{"compound": "amorphous InGaZnO4 of low density (4.75 g/cm³)", "system": "Ga atom (bonded to 4 O; 3.84 Å from the defect) at an O vacancy holding one H (charge -1; as H on metal; the missing O was bonded to 3 In; nearest metals In at 2.0 Å, In at 2.2 Å, In at 2.3 Å, Ga at 3.2 Å and Zn at 3.6 Å)", "method": "LAK on r2SCAN geometries", "remark": "such values missed their lab check; a learned potential made the glass; it may ionize in a larger cell; metals trap two of the electrons, and in HSE06 such forms are almost never as stable as charge +1", "nuclear quadrupole coupling constant C_Q of ⁷¹Ga [MHz]": -22.8}